Simulation summary

gaseous S2F10, name: disulfur decafluoride by ωB97M-V//ωB97X-D3(BJ) => F 2p share of the orbital emptied by vertical ionization 65 %, S 3p share of the orbital emptied by vertical ionization 20 %, S 3s share of the orbital emptied by vertical ionization 9 %, share of the orbital emptied by vertical ionization that lies outside the free atoms' occupied shells 7 %, root-mean-square radius of the orbital emptied by vertical ionization 1.8 Å
the aqueous cleavage of the Si-N bond of Si(NH2)2F-N(SiH3)2 (a cluster model of silicon nitride) by water (helped by H3PO4), 3 further explicit waters, etchant at 1 mol/L, associative path by ωB97M-V/SMD//B3LYP-D4 (remark: this method missed its lab check) => Gibbs energy of the reactant complex relative to the separated reactants (25 °C) 23.8 kJ/mol, Gibbs energy of the first transition state relative to the separated reactants (Si-O forms, 25 °C) 26.1 kJ/mol, Gibbs energy of the first intermediate relative to the separated reactants (adduct, 25 °C) 8.9 kJ/mol, Gibbs energy of the second intermediate relative to the separated reactants (adduct, 25 °C) -9.2 kJ/mol, Gibbs energy of the third transition state relative to the separated reactants (H transfer, 25 °C) -8.9 kJ/mol, Gibbs energy of the third intermediate relative to the separated reactants (adduct, 25 °C) -40.2 kJ/mol
rutile TiO2 with 1 Al_Ti and 1 H_i per 8-f.u. cell, lowest-energy config. found, film: (001), biaxial strain: -2%, SG P1, axes: ideal rutile with a ≤ b, single domain, const. strain, T = 0 K by DFT-PBEsol (remark: the same calculation in r2SCAN+rVV10 missed its lab check; undoped rutile TiO2 comes out much too soft) => permittivity between fields of ±1 MV/cm (normal to the film) 129, polarization induced by 1 MV/cm (normal to the film, in the stiffer sense) 11.29 μC/cm², energy density stored at 1 MV/cm (normal to the film, in the stiffer sense) 5.43 J/cm³
gaseous GeClI, name: chloroiodogermylene by ωB97M-V//ωB97X-D3(BJ) => Ge 4p share of the extra electron's orbital in the relaxed anion 83 %, I 5p share of the extra electron's orbital in the relaxed anion 7 %, Cl 3p share of the extra electron's orbital in the relaxed anion 6 %, root-mean-square radius of the extra electron's orbital in the relaxed anion 2.0 Å
the gas-phase protolysis MnCp2 + N2H4 → Mn(NH2NH)Cp + CpH by ωB97M-V//ωB97X-D3(BJ) (remark: this method missed its lab check on activation energies; the saddle lies below the separated products; a ground state's spin is unsure) => activation enthalpy at 298 K (from separated reactants, sextet path) 71.5 kJ/mol
the gas-phase dissociation TiCpBr3⁻ → TiCpBr2 + Br⁻ by ωB97M-V//ωB97X-D3(BJ) (remark: not checked against measurements) => dissociation energy at 0 K 2.04 eV
ZrN (zirconium nitride) (No. 225), (001)[110] shear loading, all other σij = 0 by DFT-r2SCAN => volume change (at 21% shear strain) 0.1 %, volume change (at 24.5% shear strain) 0.4 %, volume change (at 28% shear strain) 0.8 %, volume change (at 31.5% shear strain) 1.6 %, volume change (at 35% shear strain) 2.7 %
La-doped HfO2/SiO2/Si(001), model's 6 O atoms bonded to two Hf and one Si in the amorphous HfO2 in a stack by PBEsol on HSE06 geometries (remark: atoms' shifts narrowly missed their lab check; one small model of the interface; includes this model's interface dipole) => mean initial-state O 1s binding-energy shift (relative to the mean line inside the amorphous SiO2 on the channel's upper face) -0.38 eV, lowest initial-state O 1s binding-energy shift (relative to the mean line inside the amorphous SiO2 on the channel's upper face) -0.56 eV, highest initial-state O 1s binding-energy shift (relative to the mean line inside the amorphous SiO2 on the channel's upper face) -0.05 eV
non-crystalline In–Ga–Zn oxide with [In]:[Ga]:[Zn] = 1:3:2, O atom (bonded to 1 In, 1 Ga and 2 Zn; 2.93 Å from the defect) at an O vacancy holding two H (charge +2; as one H on metal and a hydroxyl; the missing O was bonded to 1 Ga and 3 Zn; nearest metals Ga at 1.7 Å, Zn at 2.1 Å, Zn at 2.2 Å, Zn at 2.7 Å and Ga at 3.0 Å) by HSE06 on r²SCAN geometries (remark: such values missed their lab check; a learned potential made the glass; includes a lasting rearrangement of the glass) => quadrupole coupling C_Q of ¹⁷O -3.06 MHz
Cd-substituted perovskite SrTiO3 (1 Cd on Sr sites per 8 formula units), stress-free, space group C2, pseudocubic axes a ≤ b ≤ c by PBEsol on r²SCAN+rVV10 geometries (remark: not checked against measurements) => mean Born effective charge of Sr along a 2.53 e, mean Born effective charge of Sr along b 2.53 e, mean Born effective charge of Sr along c 2.56 e, mean Born effective charge of Cd along a 2.56 e, mean Born effective charge of Cd along b 2.56 e, mean Born effective charge of Cd along c 2.78 e
amorphous MoO3 with an OH density of 4.1 nm⁻², as a model of native Mo oxide, (ethylcyclopentadienyl)(pyrrolyl)ruthenium adsorbed, 1.46 nm² supercell by r²SCAN+rVV10 (remark: not checked against measurements; one patch of a glass that a learned potential made) => molecular adsorption energy (negative if bound) -1.43 eV
clean (0001) facet of Ru, reaction [C4H7O]* + Ru(dmbd)(CO)3 → [C4H7O]Ru(dmbd)(CO)2* + CO (Ru(dmbd)(CO)3 = tricarbonyl(2,3-dimethylbutadiene)ruthenium) at a full inhibitor layer of butanal (bound by butanal → C4H7O* + ½ H2; 3.8 per nm²), less one molecule per cell,, 1.57 nm² periodic slab, gas held at 10 Pa by transition-state theory on rev-vdW-DF2//r²SCAN+rVV10 (remark: not checked against measurements; a spectator ligand has slipped on or left its metal; with estimated vibrations) => log10 of the rate constant of the reaction from the adsorbed state in s⁻¹ (250 °C) 4.4
ion-pair production in the gas phase (e + (COF)2 → OCFCO⁺ + F⁻ + e), parent molecule: oxalyl fluoride by B2GP-PLYP-D3(BJ)//ωB97X-D3(BJ) (remark: not checked against measurements) => thermochemical threshold energy at 0 K 10.25 eV
bare RuAl(110), surface Ru atom (bonded to 2 H, 6 Al and 4 Ru; 0.1 Å above the adsorbate-free surface's top heavy atom) beside intact adsorbed H2, coverage 1.00 per nm² by r²SCAN ΔSCF on r²SCAN+rVV10 geometries (remark: its lab check passed, but had no case like this; partly dissociated, with a bond stretched by over 18%) => core-level Ru 3d5/2 binding-energy shift (relative to the substrate's own line) 0.37 eV, initial-state part of the Ru 3d5/2 shift (relative to the substrate's own line) 0.35 eV, final-state (screening) part of the Ru 3d5/2 shift (relative to the substrate's own line) 0.02 eV
the reaction N2* → 2 N* on Rh(111) precovered with 6.0 N per nm², 1.01 nm² cell by rev-vdW-DF2 (remark: not checked against measurements; the layer rearranges into a lower form than its reference; the layer has a lower arrangement that the search missed) => reaction energy (each species adsorbed separately) 1.19 eV
Mo(110), with half a layer of O in threefold hollows (2×1), O atom (bonded to C, and to 2 Mo of the surface) of intact adsorbed HCOOH, coverage 0.89 per nm² by PBEsol ΔSCF on r²SCAN+rVV10 geometries (remark: not checked against measurements; at best metastable, as a reacted form is lower) => core-level O 1s binding-energy shift (relative to O bonded to C in gaseous HCOOH, after adding the adsorbate-free surface's work function) -0.88 eV
Si, Ta on a lattice site, charge -1, spin 1, about Td symmetry, nucleus: Si with 4 Si at 2.36 Å, 6.67 Å from the atom with the most spin, mean of 12 alike by PBEsol on HSE06 geometries (remark: the isotropic part lacks core polarization) => isotropic ²⁹Si hyperfine coupling a -3.09 MHz, axial ²⁹Si hyperfine coupling b (A∥ = a + 2b) -0.05 MHz
clean TiN(100), reaction triazole → C2H3N3* (with its ring open; triazole = 1,2,4-triazole), 1.16 nm² supercell by r²SCAN+rVV10 (remark: not checked against measurements) => reaction energy (from the separated reactants to the adsorbed products) -2.09 eV
wz-Al0.75Sc0.25N with Zr and compensating vacancies on 6.25% and 2.08% of the cation lattice sites, respectively, unstressed, one Al32Sc12Zr3N48 SQS, uniform polarity inversion across the flat-layer hexagonal state by HSE06 on r²SCAN+rVV10 geometries (remark: not checked against measurements) => switching barrier 84.9 meV per formula unit
V_O defect in the interface region of a-Al2O3 on a-InGaZnO4, 5.1 Å into the amorphous Al2O3 from interface 2, total charge +1, reaction: H in the O vacancy → the vacancy + H on a nearby anion by HISS (remark: one path at one site in one model; not checked against measurements) => forward barrier 2.19 eV, reverse barrier 0.53 eV, reaction energy (final less initial state) 1.66 eV
non-crystalline In–Ga–Zn oxide with [In]:[Ga]:[Zn] = 2:1:1, 18 O atoms (those within 4 Å of the defect) at an O vacancy holding two H (charge 0; as two H on metals; the missing O was bonded to 3 In and 1 Zn; nearest metals In at 2.0 Å, In at 2.2 Å, In at 2.3 Å, Zn at 3.1 Å and Ga at 3.6 Å) by DFT-r2SCAN (remark: not checked against measurements; a learned potential made the glass) => mean initial-state O 1s binding-energy shift (relative to the same atoms without the defect) 0.12 eV
γ-InSe (R3m), interstitial P, with the pure elements as reservoirs by r²SCAN+rVV10 with HSE06 band edges (remark: a lower state may be missing; not checked against measurements) => formation energy with Fermi level in mid gap 1.94 eV, most stable charge with Fermi level in mid gap 0.00 e
hydroxylated m-HfO2(-111) surface (OH coverage: 2.3 nm⁻² terminal, 2.3 nm⁻² bridging), band of the antisymmetric Hf-O stretch of O bonded to two Hf (mixed with the skeletal bend at Hf bonded to seven O; one mode per cell) at the reacting site after the step O-H* + Hf(OMe)4 → O-Hf(OMe)3* + MeOH, cell area 1.3 nm² by DFT-PBEsol (remark: not checked against measurements; the product may have lower forms) => infrared intensity (per cell, field normal to the surface) 98 km/mol
gaseous Rh(hfac)(CO)2⁻, doublet, anion of: dicarbonyl(hexafluoroacetylacetonato)rhodium by ωB97X-D3(BJ) => Rh-O distance (center to ligand) 2.025 Å, Rh-C distance (center to ligand) 1.848 Å, C-Rh-C angle 92 degrees, smallest C-Rh-O angle 87 degrees, largest C-Rh-O angle 180 degrees, O-Rh-O angle 93 degrees